With r²SCAN-L, we obtain for Pd$_{3}$Fe in P6$_{3}$/mmc, no. 194 a density of states within about 0.2 eV of the Fermi level of 0.575 states/eV per atom, a spin polarisation near the Fermi level of -53.43 % and a largest spin moment on one atom of 3.314 μB. In the lab, Pd3Fe (Cu3Au type, Pm-3m) shows an ordered moment of 2.7 μB (for Fe).
Calculations on SrCaMgPAs in Cmc2$_{1}$, no. 36 (+3.6% biaxial strain in the (100) plane, other dimensions held) with mBEEF yield a hole mass (harmonic mean over directions) of 0.536 m_e and a mean in-plane stress, positive in tension of 3.401 GPa.
With PBEsol+SOC, we obtain for MnCo$_{2}$Al$_{5}$ in I4/mmm, no. 139 a magnetic moment of 0.23 μB/atom.
With LAK, we obtain for In$_{3}$GaP$_{2}$Sb$_{2}$ in Pm, no. 6 a density of states within about 0.2 eV of the Fermi level of 0.052 states/eV per atom.
Calculations on TaMo3Pt2Co2 in Fmm2 with HSE12s yield a volume of 14.1 Å³/atom.
With MGGAC, we obtain for CS$_{2}$ in P4$_{2}$/mnm, no. 136 (at 2 GPa) (remark: doubtful) a hole mass (harmonic mean over directions) of 0.795 m_e.
Calculations on RbAuF$_{6}$ in R$\bar{3}$m, no. 166 with GGA-PBEsol yield an elastic constant C44 of 3.85 GPa, a Poisson's ratio (Hill average) of 0.318, a longitudinal speed of sound in a polycrystal of 2.226 km/s, a transverse speed of sound in a polycrystal of 1.151 km/s and an elastic Debye temperature of 150.3 K.
Calculations on PbSb2O6 in P-31m with rMS-RPBEl yield an electron effective mass of 0.39 m_e.
Calculations on C$_{14}$H$_{6}$Mn$_{2}$O$_{6}$ in P$\bar{1}$, no. 2 (at 6 GPa) with r²SCAN+rVV10 yield a calculated smallest direct gap of 2.757 eV.
Calculations on Nb$_{2}$Ag in P4/nmm, no. 129 with HSE06 yield a density of states within about 0.2 eV of the Fermi level of 0.555 states/eV per atom.
Calculations on Sc$_{2}$Cu$_{2}$GeSiSb$_{2}$ in P$\bar{4}$m2, no. 115 with r²SCAN-L yield a density of states within about 0.2 eV of the Fermi level of 0.476 states/eV per atom.
Calculations on Hf$_{4}$Fe$_{4}$Cu$_{2}$Rh$_{2}$AlIn$_{3}$ in Fmm2, no. 42 with GGA-PBEsol (remark: not the ground state) yield a volume of 15.1 Å³/atom.
Calculations on wurtzite InP in P6$_{3}$mc, no. 186 (+0.75% shear strain between [0001] and [1-100]) with Vashishta (force field) yield an energy relative to the unstrained cell of 0.139 meV/atom and a shear stress of 0.230 GPa.
Calculations on MnPdPtNi in Pmmm, no. 47 with GGA-PBEsol (remark: doubtful) yield a density of states within about 0.2 eV of the Fermi level of 0.935 states/eV per atom and a spin polarisation near the Fermi level of 6.65 %.
Calculations on Mn$_{2}$Hf$_{2}$CSi$_{2}$ in I4/mmm, no. 139 with PET-OMat-S (machine-learned potential) yield a bulk modulus of 168 GPa.
Calculations on Mg$_{2}$Cu in P$\bar{3}$m1, no. 164 with HSE06 yield a density of states within about 0.2 eV of the Fermi level of 0.293 states/eV per atom.